## SrNiCu2Ga4 in R-3m, (10-10) surface, 4.7 Å film
HSE03 results
remark: doubtful: it includes the strain energy of another functional's geometry
surface energy: 0.9 J/m2

## CdO in Fm-3m, (001) surface, 7.1 Å film
r²SCAN results
surface energy: 0.8 J/m2
experiment: CdO (Fm-3m): mean surface energy = 0.5 J/m² (rough surface enthalpy from heat of dissolution of powder, heat of solution calorimetry)

## ilmenite-type ZnTiO$_{3}$, (10-11) face, t$_{film}$ = 8.4 Å
r²SCAN results
surface energy: 1.3 J/m2

## cubic SnAu in Pm-3m, cubic, (110) face, t$_{film}$ = 12.3 Å
LDA results
remark: doubtful: it includes the strain energy of another functional's geometry
surface energy: 0.6 J/m2

## orthorhombic Pt$_{2}$Cu in Cmcm, orthorhombic, (100) face, t$_{film}$ = 3.8 Å
r2SCAN+SOC results
remark: doubtful: it includes the strain energy of another functional's geometry
surface energy: 2.0 J/m2

## tetragonal SrCoSi in P4/nmm, tetragonal, (100) face, t$_{film}$ = 7.7 Å
GGA-PBEsol results
surface energy: 1.2 J/m2

## Ba3Ca in P-6m2, (11-20) surface, 4.2 Å film
HSEsol results
remark: doubtful: it includes the strain energy of another functional's geometry
surface energy: 0.4 J/m2

## cubic SnCoGe in F-43m, cubic, (110) face, t$_{film}$ = 18.7 Å
r²SCAN results
surface energy: 1.0 J/m2

## rhombohedral YSc$_{2}$Pd$_{4}$Zn in R-3m, rhombohedral, (11-20) face, t$_{film}$ = 4.6 Å
GGA-PBEsol results
surface energy: 1.2 J/m2

## LuAuIn in P-62m, (10-10) surface, 13.3 Å film
HSE results
remark: doubtful: it includes the strain energy of another functional's geometry
surface energy: 1.4 J/m2

## ScAuAg in P4/mmm, (110) surface, 7.4 Å film
r2SCAN+SOC results
remark: doubtful: it includes the strain energy of another functional's geometry
surface energy: 1.2 J/m2

## TiPt2 in Immm, (010) surface, 5.7 Å film
GGA-PBEsol results
surface energy: 2.8 J/m2